Simulation summary

## initially bare 4H-SiC(112̄0) after adsorption of 3.7 S per nm², surface area of 1.07 nm² per cell
r²SCAN+rVV10 results
remark: from a provisional projection
mean ICOHP of the S–Si bonds of added S with 1 C and 2 Si neighbors: -3.35 eV
⟨ICOBI⟩_S–Si bond order for added S with 1 C and 2 Si neighbours: 0.60
mean ICOHP(S–C) for added S with 1 C and 2 Si neighbours: -7.35 eV
mean S-C bond order ICOBI for added S bonded to 1 C and 2 Si: 0.98